Simulation summary

[PBEsol] S phase (Al2CuMg), Co atom occupying a Cu lattice site (CoCu), substituted fraction x = 1/8: lattice parameter a = 3.942 angstrom, b-axis length = 9.194 angstrom, c = 7.103 angstrom, mean dopant–neighbour distance over the 9 closest atoms = 2.516 angstrom, per-atom volume change ΔV/V0 = -0.613 %
[PET-OMat-S (machine-learned potential)] CdGeP2 chalcopyrite: formation energy from the elements = -0.11 eV atom⁻¹; vs observed: formation enthalpy -97.2 kJ/mol